Computed values

## ordered KCl$_{0.5}$Br$_{0.5}$ [R-3m, #166], (11-20)-oriented surface, 6.8 Å thick film
PBEsol results
ionization potential: 5.52 eV

## BeTe [F-43m], (110) surface, 9.9 Å film
r2SCAN+D4 results
surface energy: 0.55 J/m²

## RuTiGe [P4/nmm, #129], zinc at the germanium position, sublattice concentration 1/8
PBEsol results
substitution energy: 1.50 eV

## indium antimonide, (110)-oriented surface, 7.0 Å thick film
revTPSS results
remark: doubtful: it includes the strain energy of another functional's geometry
surface energy: 0.40 J/m²

## ordered Ba$_2$Zr$_{0.5}$Ti$_{0.5}$SnO$_6$ [I4/mmm, #139]
PBEsol results
remark: doubtful
hole mass (harmonic mean over directions): 1.359 m_e

## monoclinic zirconium dioxide, (010)-oriented surface, 7.9 Å thick film
PBE0@PBE results
electron affinity: 0.99 eV
experiment: ZrO2 (phase not stated): electron affinity 2.4 eV

## alpha-lithium metaborate, nitrogen at the oxygen position (4-fold site), sublattice concentration 1/16
PBEsol results
substitution energy: 5.34 eV

## L10 PtPd
MACE-MPA-0 (machine-learned potential) results
energy of mixing from Pd and Pt in the Fm-3m structure: -32.46 meV/atom

## Al$_2$NiNb [I-4m2, #119]
PBE results
lattice constant a: 3.804 Å
lattice constant c: 8.205 Å
density: 5.751 g/cm³
mean distance to the nearest neighbour: 2.690 Å
shortest distance between two atoms: 2.690 Å

## ZrGeSi$_4$N$_8$ [P1, #1]
SevenNet-l3i5+D3(BJ) (machine-learned potential) results
bulk modulus: 185 GPa

## Se [Pbam]
PBEsol results
density of states within about 0.4 eV of the Fermi level: 0.497 states/eV per atom

## In$_3$P$_2$As [I-4m2, #119]
PET-OMAD-S (machine-learned potential) results
bulk modulus: 61 GPa

## CaBa$_2$B$_2$O$_6$ [C2/m, #12], (100)-oriented surface, 8.4 Å thick film
AM05 results
ionization potential: 3.54 eV

## perovskite CaZrS3 [Pnma]
PBE results
energy of formation: -1.76 eV per atom

## cubic perovskite barium zirconate, nitrogen at the oxygen position, with 16.7% nitrogen
PBEsol results
remark: doubtful
largest spin moment on one atom: 0.630 μB

## PtPdGeSi [P21/m], (010) surface, 7.2 Å film
PBE results
work function: 4.62 eV

## AlMn$_2$Nb [Fm-3m, #225]
PBEsol results
density of states within about 0.4 eV of the Fermi level: 0.766 states/eV per atom
spin polarisation near the Fermi level: -74.55 %
largest spin moment on one atom: 1.212 μB

## OsHf [Pm-3m, #221], (110)-oriented surface, 4.6 Å thick film
PW91 results
remark: doubtful: it includes the strain energy of another functional's geometry
surface energy: 2.26 J/m²

## SnMgAs$_2$ [R3m, #160], (11-20)-oriented surface, 6.4 Å thick film
r²SCAN results
ionization potential: 5.21 eV

## ordered In$_{0.5}$Ga$_{0.5}$Se$_{0.75}$Te$_{0.25}$ [R3m, #160], neutral tellurium-on-selenium antisite defect (site 3 of 3), 32-atom supercell, elemental reference states
PBE+D3(BJ) results
defect formation energy: 0.38 eV

## NaIO$_2$F$_2$ [Cmcm, #63], mercury at the sodium position, sublattice concentration 1/4
LAK results
largest spin moment on one atom: 0.474 μB

## orthorhombic PtSi [Pnma], Ge substituting for Si, 6.25% Ge
LDA results
density of states within about 0.4 eV of the Fermi level: 0.239 states/eV per atom

## ilmenite-type sodium niobate, neutral vacancy on the niobium sublattice, supercell size: 40 atoms
PBEsol results
calculated widest gap near the Fermi level: 2.886 eV
calculated gap between filled and empty levels: 0.073 eV
experiment: undoped NaNbO3 (Pbcm): band gap 3.26 eV

## indium [I4/mmm, #139], (110)-oriented surface, 4.9 Å thick film
LDA results
density of states within about 0.2 eV of the Fermi level: 0.670 states/eV per atom

## ordered In$_{0.375}$Al$_{0.625}$P [Cm, #8], neutral aluminum-on-phosphorus antisite defect (site 7 of 8), 32-atom supercell, elemental reference states
PBEsol results
remark: doubtful
defect formation energy: 3.55 eV

## Al$_6$Ag$_2$ZnNb$_4$Si$_3$ [Pmm2, #25]
PET-OMat-S (machine-learned potential) results
volume: 16.0 Å³ per atom

## ordered TiSi$_{0.75}$Ge$_{0.25}$ [Fmmm, #69], neutral germanium-on-titanium antisite defect (site 2 of 2), 32-atom supercell, elemental reference states
PBE results
defect formation energy: 1.46 eV

## rock-salt YN [Fm-3m], (001) surface, 12.3 Å film
PW91 results
ionization potential: 3.23 eV

## Sn$_2$CuAu [P3m1, #156]
MS2 results
remark: doubtful: it includes the strain energy of another functional's geometry
energy of formation: -0.18 eV per atom

## SnSi2CGe2 [P3m1], P substituting for C, 1 in 4
PBEsol results
remark: doubtful
substitution energy: -1.32 eV

## ordered TaWS$_{0.5}$Se$_{3.5}$ [Pm, #6]
r2SCAN+D3(BJ) results
volume: 21.0 Å³ per atom

## BiSbS$_2$I$_2$ [Pmn2$_1$, #31]
r2SCAN+D3(BJ) results
mean electron mass: 0.38 electron masses